InBNP in P3m1
functional: r²SCAN+rVV10
cell volume per atom: 15 Å3/atom

tetragonal chromium orthoniobate in I-4m2
functional: r²SCAN
cell volume per atom: 12 Å3/atom

orthorhombic ordered Ga0.75Al0.25As in Amm2
functional: PBE
cell volume per atom: 24 Å3/atom

orthorhombic lead germanide PbGe9 in Imm2
functional: SevenNet-l3i5 (machine-learned potential)
cell volume per atom: 25 Å3/atom

monoclinic ordered W0.5Mo0.5O3 in P2_1, +2% (001) biaxial strain
functional: PBE
cell volume per atom: 15 Å3/atom

hexagonal La2F3Br3 in P-6
functional: WC
cell volume per atom: 21 Å3/atom

TiZr2Al in R-3m
functional: PBE
cell volume per atom: 20 Å3/atom

rhombohedral cadmium indium aluminum oxide CdInAlO4 in R3m, ε_[11-20] = -1%, uniaxial
functional: SevenNet-0+D3(BJ) (machine-learned potential)
cell volume per atom: 12 Å3/atom